DFT results

formula	system	functional	remark	Ga 1s binding energy shift in the initial-state approximation, relative to the Ga mean in the pristine film [eV]	initial-state Ga 1s core-level binding energy shift relative to the same atom in the defect-free structure [eV]
low-density a-InGaZnO<sub>4</sub> (ρ = 5.24 g/cm³)	Ga atom (neighbours O at 1.83, 1.89 and 1.90 Å; H at 1.61 Å; nearest metal Zn at 3.01 Å; 1.61 Å from the defect) at an O vacancy holding two H (charge 0; as two H on metals; the missing O was bonded to 1 In, 1 Ga and 1 Zn; nearest metals Ga at 1.7 Å, Zn at 1.8 Å, In at 2.7 Å, Zn at 2.8 Å and In at 3.5 Å)	r²SCAN	not checked against measurements; a learned potential made the glass; with the core hole its sign may differ	0.19	0.43